Simulation summary

Measurements on TiO2 (phase not stated) find an electron affinity of 4.1 eV. HSEsol gives a (10-11) slab of titanium dioxide (P6₂22) (3.9 Å thick) an electron affinity χ of 4.3 eV.